| crystal | space group | functional | remark | ΔE_mix vs. I4/mmm VPt3 and I4/mmm VFe3 [meV atom⁻¹] |
|---|---|---|---|---|
| V2Fe3Pt3 | C222 | optB88-vdW | doubtful: it includes the strain energy of another functional's geometry | -98.86 |